According to r²SCAN+U, MgV2O3 in Immm, no. 71 has a magnetization M of 0.00 Bohr magnetons per atom.
According to DFT (r2SCAN), copper(III) oxide in C2/m, no. 12 has a magnetization M of 0.00 Bohr magnetons per atom.
According to r²SCAN+U+rVV10, Bi2FeO5 in P1, no. 1 (remark: the magnetic order is undecided) has a magnetization M of 0.17 Bohr magnetons per atom.
At the DFT (r2SCAN) level, Ba5LaRu2Nb8O30 in P4/m, no. 83 shows a magnetization M of 0.00 Bohr magnetons per atom.
According to DFT (r2SCAN), ScPtZn2 in P4/mmm has a magnetization M of 0.00 Bohr magnetons per atom.
According to DFT (r2SCAN), modified ludwigite-type Mg2Al2O5 has a magnetization M of 0.00 Bohr magnetons per atom.
At the DFT (r2SCAN) level, CuRuO3 in Pmmm, no. 47 shows a magnetization M of 0.00 Bohr magnetons per atom.
At the DFT (r2SCAN) level, IrAlH6 in P312, no. 149 shows a magnetization M of 0.00 Bohr magnetons per atom.
According to DFT (r2SCAN), WFe3 in Cmcm, no. 63 has a magnetization M of 1.54 Bohr magnetons per atom.
At the r²SCAN+U+rVV10 level, NiW2O7 in Cc, no. 9 shows a magnetization M of 0.00 Bohr magnetons per atom.
At the DFT (r2SCAN) level, L10 CoPd shows a magnetization M of 1.19 Bohr magnetons per atom. In the lab, CoPd (Fm-3m) shows a saturation moment per atom of 1.16 μB (extrapolated to 0 K and infinite field, magnetic induction).
At the DFT (r2SCAN) level, Fe2AgGe in P-3, no. 147 (remark: the magnetic order is undecided) shows a magnetization M of 1.23 Bohr magnetons per atom.